First-principles data

ScNiSi₃ (Cmmm) / DFT (r2SCAN) / resistivity rise at 300 K 0.38 % per K / resistivity at 77 K 2.7 μΩ cm / resistivity of 8nm wire along best of three axes at 300 K 30 μΩ cm / current weighted mean free path at 300 K 8.8 nm / Drude lifetime at 300 K 11 fs / electronic thermal conductivity by Wiedemann Franz at 300 K 31 W/(m K)